Within AM05, the (110) surface of Pt4AuCu (P4/mmm) (3.9 Å film) (remark: doubtful: it includes the strain energy of another functional's geometry) is found to have a surface energy of 2.26 J/m². Within r2SCAN+rVV10, the beta′-TiNi₂Al (110) surface (4.1 Å slab) (remark: doubtful: it includes the strain energy of another functional's geometry) is found to have a surface energy of 2.23 J/m². the ordered Ga₀.₆Al₀.₄P₀.₂Sb₀.₈ (11-20) surface (R3m) (4.2 Å slab) was studied in HSE06 (remark: doubtful: it includes the strain energy of another functional's geometry), where its surface energy equals 0.44 J/m². A (110) slab of Ag-Cu compound Ag₃Cu₇ (Pmmm) (4.0 Å slab) was studied in r²SCAN (remark: doubtful: the cells may differ in a second way, such as a distortion that only some of them made, so their differences needn't come from the stated change), where its surface energy equals 1.33 J/m². Within r²SCAN, the (100) surface of In2GaAlTe4 (C2) (7.0 Å film) is found to have a surface energy of 0.28 J/m². the disodium cyanamide (010) surface (C2/m) (9.9 Å slab) was studied in LDA (remark: doubtful: it includes the strain energy of another functional's geometry), where its surface energy equals 0.45 J/m². Within WC, the (0001) surface of Ag3Cu (P63/mmc) (9.1 Å film) (remark: doubtful: it includes the strain energy of another functional's geometry) is found to have a surface energy of 1.23 J/m². Within vdW-DF-cx, the (010) surface of ZrGe (Cmcm) (20.1 Å film) (remark: doubtful: it includes the strain energy of another functional's geometry) is found to have a surface energy of 1.71 J/m². the half-Heusler HfRuSb (110) surface (17.7 Å slab) was studied in LDA (remark: doubtful: it includes the strain energy of another functional's geometry), where its surface energy equals 1.71 J/m². The (001) surface of Fe5Co6Si (Immm) (17.7 Å film) was studied in r²SCAN, where its surface energy equals 2.76 J/m². Within MACE-MPA-0 (machine-learned potential), the Al3 As1 P1 Sb1 (110) surface (C222₁) (11.0 Å slab) is found to have a surface energy of 0.97 J/m². Within r2SCAN+SOC, a (001) slab of Rh-Pt compound Rh₅Pt₂ (I4/mmm) (13.4 Å slab) (remark: doubtful: it includes the strain energy of another functional's geometry) is found to have a surface energy of 1.84 J/m². A (001) slab of gadolinium vanadium oxide (GdVO₃) (Pnma) (5.3 Å slab) was studied in HSE06 (remark: not the ground state; doubtful: it includes the strain energy of another functional's geometry), where its surface energy equals 1.42 J/m². A (010) slab of La-Ag-Cu compound La₂AgCu (Pmn2₁) (7.5 Å slab) was studied in PBEsol, where its surface energy equals 1.03 J/m². The (101) surface of Ag2Cu5 (I4/mmm) (8.2 Å film) was studied in PBEsol, where its surface energy equals 1.62 J/m². Within HSE06, a (010) slab of Ca-Pd-Au compound Ca₇Pd₂Au₂ (Imm2) (7.6 Å slab) (remark: doubtful: it includes the strain energy of another functional's geometry) is found to have a surface energy of 0.72 J/m². A (110) slab of Ti-Ru-Ag compound Ti₄RuAg (P4/mmm) (8.5 Å slab) was studied in r2SCAN+D3(BJ)-ATM, where its surface energy equals 2.37 J/m². A (311) slab of Ir-Pt compound IrPt₃ (Pm-3m) (11.7 Å slab) was studied in HSEsol (remark: doubtful: it includes the strain energy of another functional's geometry), where its surface energy equals 2.44 J/m². A (110) slab of Ti-Pt-Cu compound TiPt₂Cu (P4/mmm) (11.4 Å slab) was studied in r²SCAN, where its surface energy equals 1.53 J/m². A (110) slab of magnesium rhodium silicide (MgRh₂Si) (Fm-3m) (8.4 Å slab) was studied in MACE-MPA-0 (machine-learned potential), where its surface energy equals 1.38 J/m². Within PET-OMat-S (machine-learned potential), the (110) surface of V4Fe5Ga (P4/mmm) (4.0 Å film) is found to have a surface energy of 2.22 J/m². Within r²SCAN, a (0001) slab of Sc-Pd-Al compound Sc₄Pd₂Al (R-3m) (14.7 Å slab) is found to have a surface energy of 0.97 J/m². Within MACE-MPA-0 (machine-learned potential), the (10-11) surface of Ca4Ag2Ga (R-3m) (4.4 Å film) is found to have a surface energy of 0.50 J/m². Within PBEsol, the dimolybdenum carbide (110) surface (Pnnm) (10.4 Å slab) is found to have a surface energy of 3.11 J/m².